* BeZn₃Te₄ (P-43m, no. 215): SevenNet-0+D3(BJ) (machine-learned potential) enthalpy of mixing ΔH_mix from the F-43m end members ZnTe and BeTe 15.85 meV per atom